DFT results

| Formula | Symmetry | Case | Method | Remark | Result |
|---|---|---|---|---|---|
| As4Se3 | R-3m | - | HSE06+D3(BJ) | doubtful: the k-points may have missed a band edge, or a crossing of bands | computed widest gap in the density of states around E$_F$ 0.247 eV; computed gap between the highest occupied and lowest unoccupied levels 0.247 eV |
| NiAs-type NbS(11-20) | P6$_3$/mmc | d$_{slab}$ = 6.5 Å | DFT (r2SCAN) | - | E$_{vac}$ − E$_F$ 3.92 eV |
| La$_5$NO$_2$Se$_2$S$_2$ | C2/m | - | DFT (PBEsol) | - | ΔH$_f$ -2.52 eV/atom |
| Al$_8$PAs$_5$Sb$_2$ | Pm | neutral P-on-Sb antisite defect (site 1 of 2), 48-atom simulation cell | AM05 | - | computed widest gap in the density of states around E$_F$ 0.995 eV; computed gap between the highest occupied and lowest unoccupied levels 0.995 eV |
| RbPS3 | Immm | - | hybrid DFT (HSE06) | - | computed widest gap in the density of states around E$_F$ 2.903 eV; computed gap between the highest occupied and lowest unoccupied levels 2.903 eV |
| Pd$_2$AsTe | - | (11-20)-oriented film, around 8 Å in thickness | optB88-vdW | - | computed bandgap 0.00 eV |
| TaNb$_2$WCo$_8$ | P3m1 | neutral Co vacancy defect (site 2 of 4), vs. pure elements, 36 atoms/cell | DFT (r2SCAN) | doubtful: the cells may be in different spin or electronic states, so their differences needn't come from the stated change | defect formation energy -0.89 eV |
| CaPdCd(001) | Pnma | d$_{slab}$ = 8.4 Å | hybrid DFT (HSE06) | - | computed bandgap 0.00 eV |
| SnGe$_2$Si$_4$C$_3$ | Cm | - | DFT (r2SCAN) | - | electronic density of states near the Fermi level (within about 0.4 eV) 0.136 states/eV per atom |
| Ti$_2$InN MAX phase(11-20) | - | d$_{slab}$ = 6.1 Å | DFT (r2SCAN) | - | electronic density of states near the Fermi level (within about 0.2 eV) 0.558 states/eV per atom |
| CsRb$_2$Ag$_3$Bi$_2$ | R-3m | - | hybrid DFT (HSE06) | - | computed widest gap in the density of states around E$_F$ 1.578 eV; computed gap between the highest occupied and lowest unoccupied levels 1.578 eV |
| ScHf2Pt2 | P4/mbm | Mg substituting for Sc, 1 in 6 | optB88-vdW | - | electronic density of states near the Fermi level (within about 0.4 eV) 0.877 states/eV per atom |
| UAsTe | P4/nmm | (100) surface, 10.2 Å film | DFT (LDA) | - | E$_{vac}$ − E$_F$ 4.45 eV |
| SnPt$_7$Al$_4$ | Cm | distant pair | hybrid DFT (HSE06) | doubtful: it includes the strain energy of another functional's geometry | pair association energy (negative favors association) 1.290 eV |
| Mg$_2$MnAu$_9$ | P4/mmm | neutral Au vacancy defect (site 4 of 4), 24-atom simulation cell | hybrid DFT (HSE06) | - | electronic density of states near the Fermi level (within about 0.4 eV) 0.240 states/eV per atom; spin polarization near E$_F$ -7.13 %; net spin magnetisation per cell 9.661 μB; largest atomic spin magnetic moment 4.611 μB |
| Mg$_2$Fe$_3$P | R-3m | neutral P vacancy defect, vs. pure elements, 24 atoms/cell | DFT (PBEsol) | not the ground state | defect formation energy 4.32 eV |
| Ba$_2$AuP | - | (110)-oriented film, slab thickness of about 8 Å, indexed in the ordered cell, P atoms nearest the surface replaced with Sb | DFT (LDA) | - | computed bandgap 0.00 eV |
| delafossite AgInO2 | R-3m | Sb substituting for Ag, 1 in 7 | rev-vdW-DF2 | - | net spin magnetisation per cell 1.926 μB |
| GaSBr | Pmn2$_1$ | - | MACE-MPA-0+D3(BJ) (machine-learned potential) | - | arithmetic mean of the Voigt and Reuss shear moduli 10.91 GPa; Hill-averaged Young's modulus 26.99 GPa; ν (Hill average) 0.237 |
| LaCoSb$_2$(100) | P4/nmm | d$_{slab}$ = 6.5 Å | PBEsol+SOC | doubtful: it includes the strain energy of another functional's geometry | E$_{surf}$ 1.02 J m-2 |
| Ba8Te4PS15 | Cm | - | B1WC | - | computed widest gap in the density of states around E$_F$ 0.972 eV; computed gap between the highest occupied and lowest unoccupied levels 0.972 eV; largest atomic spin magnetic moment 0.263 μB |
| TaNi | P4/nmm | substitutional Mo impurity at the Ta site, 1 in every 16 substituted | DFT (r2SCAN) | - | electronic density of states near the Fermi level (within about 0.4 eV) 0.539 states/eV per atom |
| Cd2SeTe | P3m1 | neutral H interstitial, 36-atom cell, from the pure elements | MACE-MPA-0+D3(BJ) (machine-learned potential) | - | defect formation energy 1.07 eV |
| CaPd$_2$Au$_4$ | I4/mmm | - | HSE12s | - | computed bandgap 0.00 eV |